Calculated properties

Zr2Pt2AlSb (space group Pmn2_1, no. 31); r²SCAN+D3; calculated E_g: 1.04 eV
K4AgInTe4 (space group I222); r²SCAN+rVV10; shear modulus G: 7 GPa; Young's modulus: 19 GPa
TlSiTe2 (space group P2_1/c, no. 14); r²SCAN; magnetic moment per atom: 0.00 Bohr magnetons per atom
KBaSb (space group P63/mmc); optB86b-vdW; calculated E_g^dir: 0.52 eV
BaPr2PdO5 (space group P4/mbm, no. 127); PBE; enthalpy of formation: -2.54 eV atom⁻¹
MgCd(CO3)2 (space group P-31c, no. 163); HSE06; calculated E_g: 5.23 eV
LiOH (space group P4/nmm); optB86b-vdW; mass per unit volume: 1.49 g/cm³; ΔE vs. competing phases: -63 meV/atom [measured: density 1.45 g/cm³ (298 K)]
KBeP (space group P63/mmc); r²SCAN; mean atomic volume: 20.8 Å³ per atom
ThPtAsN (space group P4/nmm, no. 129); r²SCAN; mean atomic volume: 18.4 Å³ per atom
Ag2SnGeSe4 (space group I222); r²SCAN+rVV10; enthalpy of formation: -0.24 eV atom⁻¹
KIrSn4 (space group I4/mcm, no. 140); r²SCAN; shear modulus G: 22 GPa; Young's modulus: 54 GPa
TbOsGa3 (space group Pm-3m, no. 221); r²SCAN; enthalpy of formation: -0.55 eV atom⁻¹
Rb2MnPdF6 (space group Fm-3m, no. 225); r²SCAN+U; enthalpy of formation: -2.61 eV atom⁻¹
MnFe2TcO6 (space group Pc), transition: Néel; r²SCAN+U linear response; mean-field T_N from linear-response exchange constants: 784 K; θ_CW (linear response): -755 K; energy width of the spin-wave dispersion from a linear-response (LR) calculation: 161 meV; linear-response magnon speed: 26.1 km s⁻¹
Ca3Al2Si2 (space group Immm, no. 71); r²SCAN; enthalpy of formation: -0.50 eV atom⁻¹
cobalt dioxide (space group I-42d, no. 122); r²SCAN; calculated E_g^dir: 1.30 eV